Calculations on atomic nitrogen on the bare Ru(0001) surface (adsorbate density 0.99 nm^-2) with r2SCAN+rVV10 yield a min. d(N–Ru), adsorbate N to surface Ru of 1.91 Å.